Calculated properties

Crystal, Space group, Case, Theory, Result, observed
Er2Si4Ti3, #92, -, r2SCAN, g(EF) 0.62 per eV per atom, -
GaSc3Te2, #12, -, r2SCAN, electron occupation of the 5s subshell per tellurium atom 1.7; occupied Te 5s band centre relative to EF -12.11 eV; electron occupation of the 5p subshell per tellurium atom 4.7; occupied Te 5p band centre relative to EF -3.73 eV, -
CaZn(AsO4)(OH), P212121, -, r²SCAN shifted to the HSE06 gap, refractive index n (λ → ∞) 1.76; electronic dielectric constant 3.10; index of refraction at 589 nm 1.78; birefringence in the long-wavelength limit 0.026; birefringence at 589 nm 0.027; Abbe's number 54, "refractive index = 1.759 (austinite, at 589 nm, least principal value)"
AgBr6K2Sn, #87, 119Sn Mössbauer spectrum, r²SCAN+rVV10, Sn isomer shift relative to CaSnO3 or SnO2 2.94 mm/s, -
monoclinic AgO, -, -, r2SCAN, mean Bader charge on silver atoms 0.91 e; mean Bader charge on oxygen atoms -0.91 e, -
F6NaRbTe, #149, -, r2SCAN, distance to the convex hull 99 meV per atom; cohesive energy of the solid 3.60 eV/atom; D_calc 3.27 g/cc; formation energy per atom including spin-orbit coupling -2.551 eV/atom, -
Na2LiZnBr5, Cmc21, -, r²SCAN+rVV10, "electron density-of-states effective mass 0.38 m_0; NC (300 K) 5.9e+18 cm^-3; ΔE to next CB 0.87 eV; hole effective mass mh* 2.1 m_0; m*_DOS,h 6.3 m_0; Nv at 300 K 3.9e+20 cm^-3", -
Al2La4O9, #14, -, r²SCAN shifted to the HSE06 gap, 589 nm refractive index for polarization 5° off the c-axis 1.88; nb(589 nm) 1.89; refractive index at 589 nm nearly normal to the bc plane 1.90, -
KO4Rb2Re, #82, -, r2SCAN, hole eff. mass (ab plane) 16 m_0; hole effective mass along c 3.2 m_0, -
K2LaPuSe4, P2/m, -, r²SCAN+rVV10, mean atomic volume 30.9 A^3/atom, -
Fe6GeV, #123, -, r2SCAN, Drude plasma energy ħΩ_p 4.13 eV; rms Fermi velocity ⟨v_F²⟩^(1/2) 3.13 ×10⁵ m/s; interconnect figure of merit ρλ 11.3 ×10⁻¹⁶ Ω m²; minimum plasma frequency 3.26 eV; largest principal value of ωp 4.50 eV; product of resistivity and electron mean free path along the most favourable axis 9.91 ×10⁻¹⁶ Ω m², -
TlCmW2O8, #15, -, r2SCAN, net magnetisation 0.00 μB per formula unit, -
Br6NpSr, #12, -, r²SCAN+rVV10 shifted to the HSE06 gap, energy at which direct absorption first reaches 1 per micrometre 3.09 eV; theoretical absorption threshold measured from the band-gap energy 0.19 eV; energy at which direct absorption first reaches 10 per micrometre 3.63 eV; α_direct at λ = 589 nm 0.00 per μm; ideal solar cell efficiency for a 0.5 μm thick absorber with direct absorption only 3.0 %, -
MgHfZr, I4mm, -, r2SCAN, g(EF) 0.55 per eV per atom, -
Fe4Si2Zr, #58, -, r2SCAN, g(EF) 0.53 per eV per atom, -
Ac2Cs2IrO7, #167, -, r2SCAN, mean atomic volume 17.6 A^3/atom, -
Cl4Cs2I2Ti, #139, -, r²SCAN+rVV10 shifted to the HSE06 gap, refractive index n (λ → ∞) 2.04; electronic dielectric constant 4.15; index of refraction at 589 nm 2.25; birefringence in the long-wavelength limit 0.177; birefringence at 589 nm 0.302; energy at which direct absorption first reaches 1 per micrometre 2.46 eV, -
CdPtSn, #166, -, HSE06, theoretical band gap 0.00 eV, -
CoGeLa2O6, #148, -, r²SCAN+U, electron mass m* in the basal (ab) plane 23 m_0; electron effective mass along the c axis 12 m_0, -
IrRh3, #139, -, r2SCAN, ΔEf -0.02 eV/atom, -
Cs5F12U2, #12, -, r²SCAN+U, magnitude of the spin contribution to the uranium magnetic moment in the presence of SOC 1.99 μ_B; total spin mag. moment incl. SO coupling 4.77 μB per formula unit, -
CsLiLa2S4, Cmcm, -, r²SCAN+rVV10, energy offset between the first and second valence bands 0.00 eV, -
MgNaSbTe3, #11, -, r²SCAN+rVV10, band center ε_5p − E_VBM of occupied Te states -1.99 eV, -
BaCu2Ga, #166, -, r2SCAN, Drude plasma energy ħΩ_p 5.19 eV; rms Fermi velocity ⟨v_F²⟩^(1/2) 7.16 ×10⁵ m/s; interconnect figure of merit ρλ 14.5 ×10⁻¹⁶ Ω m²; minimum plasma frequency 2.21 eV; largest principal value of ωp 6.17 eV; product of resistivity and electron mean free path along the most favourable axis 10.7 ×10⁻¹⁶ Ω m², -